InZnAu6Sc8 (space group C2/m) was studied in r2SCAN meta-GGA, where its mean distance between the zinc site and the 14 closest atoms equals 3.094 Å.